Computed values

Within PBEsol, Ba4Y2ScAlSe10 (space group Cm) is found to have a formation energy of -1.82 eV per atom. Within SevenNet-0 (machine-learned potential), hexagonal vanadium(II) selenide (space group P63/mmc) (remark: not the ground state) is found to have a formation energy of -0.51 eV per atom.